Calculated properties

DFT-r2SCAN run on moganite (silica), ε_biax = +1.6% in the (010) plane, all other strains zero finished: effective mass of electrons = 0.50 m_e; vs experiment: SiO2 (amorphous): electron mass 0.5 m_e (film, tunnelling effective mass, thermally grown thin oxide, Fowler-Nordheim tunnelling)
DFT-PBEsol run on Li2BeSiTe4 [P1] finished: effective mass of electrons = 0.50 m_e
DFT-r2SCAN run on SrPb4Te5 [No. 166], under biaxial strain of -1.6% in the (0001) plane finished: effective mass of electrons = 0.20 m_e
DFT-PBEsol run on wurtzite aluminum arsenide, uniaxially strained by +2% along [0001] finished: effective mass of electrons = 0.29 m_e; vs experiment: unstrained AlAs (F-43m): electron mass 0.71 m_e (low temperature)
SOGGA run on Sn2CdMgCs4 [No. 12] (remark: doubtful: the gap is so narrow that the bands may be inverted) finished: effective mass of electrons = 0.35 m_e
DFT-r2SCAN run on LiHg2AlSe4 [I-4] finished: effective mass of electrons = 0.16 m_e
rev-vdW-DF2 run on YLiBr4 [No. 10] (remark: doubtful) finished: effective mass of electrons = 0.95 m_e
DFT (LDA) run on CrLi3H6 [No. 12] (remark: doubtful) finished: effective mass of electrons = 1.39 m_e
WC run on InKCl3 [No. 146] finished: effective mass of electrons = 0.53 m_e
DFT-PBEsol run on WTeO6 [No. 65], ε_biax = +1.6% in the (100) plane, all other strains zero finished: effective mass of electrons = 0.37 m_e
DFT-r2SCAN run on AlIn2P2As [No. 156], under biaxial strain of -0.8% in the (0001) plane finished: effective mass of electrons = 0.10 m_e
LAK run on SrSc2HfO6 [R-3] (remark: doubtful) finished: effective mass of electrons = 1.56 m_e
DFT-r2SCAN run on Zn3Al3Si2TaO14 [No. 150] finished: effective mass of electrons = 0.47 m_e
DFT-r2SCAN run on HgCa2O2I2 [No. 12], fixed Ca2HgO2Br2 cell finished: effective mass of electrons = 0.49 m_e
MS2 run on BaKAs [No. 189] finished: effective mass of electrons = 0.24 m_e
rVV10 run on C4H10N4O2 [No. 2], at 2 gigapascals (remark: doubtful: the cell may not be fully relaxed) finished: effective mass of electrons = 1.72 m_e